DFT results

Compound & Space group & Case & Theory & Result \\
\hline
ordered Cd0.5Hg0.25Zn0.25Se & Cm, #8 & - & DFT (LDA) & V/N 26.1 Å3/atom \\
Cd3Hg3Se2Te4 & Cm, #8 & uniaxial [010] strain of +1.2% & DFT-r2SCAN & lowest optical-branch frequency at the BZ center (negative for an imaginary mode) 18.34 cm-1 \\